DFT results

Task: estimate the r2SCAN+rVV10+SOC result for the point defect W_Hf (site 3 of 4) in ordered HfTa0.25Nb0.75N2 in No. 6 (substitution level 1/8) (remark: doubtful: it includes the strain energy of another functional's geometry).
Answer: substitution energy 3.34 eV

Task: estimate the r²SCAN result for Cd substituting for Pd (next to 6 Au and 6 Pd) in Pd5Au6 in C2/m (1 in 15).
Answer: substitution energy -1.02 eV

Task: estimate the WC result for the point defect W_V in sulvanite-type Cu3VTe4 (substitution level 1/4) (remark: doubtful: it includes the strain energy of another functional's geometry).
Answer: substitution energy 1.95 eV

Q: What does r2SCAN+SOC give for the point defect Bi_As in CuAsTe3 in No. 4 (substitution level 1/8) (remark: doubtful: it includes the strain energy of another functional's geometry)?
A: The substitution energy is -0.56 eV.